First-principles data

With r2SCAN, we obtain for CaCu4Si3 in P4/mmm a bulk modulus B of 111 GPa.
Calculations on Li3Nd3Te2O12 in Ia-3d, #230 with r2SCAN yield a bulk modulus B of 125 GPa.
With r2SCAN, we obtain for LaPd2Al3 in P6/mmm, #191 a bulk modulus B of 113 GPa.
With r2SCAN, we obtain for 6H-perovskite Ba3ZnIr2O9 a bulk modulus B of 125 GPa.
Calculations on Fe7Ge3 in C2/m, #12 with r²SCAN+rVV10 yield a bulk modulus B of 147 GPa.
Calculations on Hf2TaC3 in Pnma, #62 with r2SCAN yield a bulk modulus B of 278 GPa.
With r²SCAN+rVV10, we obtain for Nd3S2Br5 in Pnma, #62 a bulk modulus B of 51 GPa.
With r2SCAN, we obtain for LiZn3Ga in Cmcm a bulk modulus B of 64 GPa.
With r²SCAN+rVV10, we obtain for Gd2Rh2Pb in Immm, #71 a bulk modulus B of 108 GPa.
Calculations on ScCo6As4 in P-6m2, #187 with r2SCAN yield a bulk modulus B of 162 GPa.
With r²SCAN+rVV10, we obtain for SiSe2 in P21/c, #14 a bulk modulus B of 15 GPa.
With r²SCAN+rVV10, we obtain for Pt2Si in I4/mmm, #139 a bulk modulus B of 236 GPa.
Calculations on SrNi4As2 in R-3m, #166 with r²SCAN+rVV10 yield a bulk modulus B of 117 GPa.
Calculations on Ni5IrGa2 in Pbam with r2SCAN yield a bulk modulus B of 213 GPa.
With r2SCAN, we obtain for Rh6CuIn5 in Cmmm, #65 a bulk modulus B of 176 GPa.
Calculations on LiPd6As in I4/mmm with r2SCAN yield a bulk modulus B of 159 GPa.
Calculations on ordered V3Sn0.75Si0.25 in Pmmm, #47 with r2SCAN yield a bulk modulus B of 152 GPa.
With r2SCAN, we obtain for Pt5ZnGa2 in Cmmm a bulk modulus B of 218 GPa.
Calculations on Cu15Mg8Ge8MoTe32 in I-4, #82 with r²SCAN+rVV10 yield a bulk modulus B of 51 GPa.
With r²SCAN+rVV10, we obtain for ZnScGaO4 in R3m, #160 a bulk modulus B of 189 GPa.
With r2SCAN, we obtain for Lu2Mn2O7 in Fd-3m, #227 a bulk modulus B of 221 GPa.
With r²SCAN+rVV10, we obtain for Sc2Rh3Au3 in Pmmm, #47 a bulk modulus B of 182 GPa.
Calculations on Sr4LaO(BO3)3 in Cm with r2SCAN yield a bulk modulus B of 92 GPa.
With r2SCAN, we obtain for Mn6AlSi in C2/m, #12 a bulk modulus B of 96 GPa.